hexagonal gadolinium indate, temperature: 400 / DFT-PBEsol / proportion of heat-carrying phonon scattering caused by 4-phonon interactions at 400 K (Peierls-Boltzmann equation, DFT-PBEsol) 5.1 % / phonon mean free path at 50% cumulative lattice thermal conductivity at 400 K (BTE, PBEsol) 97.2 nm